compound & space group & case & functional & electronic DOS in a window of about ±0.4 eV centered on the Fermi energy [states/eV per atom] \\
\hline
B2 PdCu & Pm-3m & Mg substituting for Pd, 1 in 16 & PBEsol & 0.671 \\
MgScCuZn & F-43m, No. 216 & neutral zinc-on-copper antisite (ZnCu), 32-atom host supercell & vdW-DF2 & 0.491 \\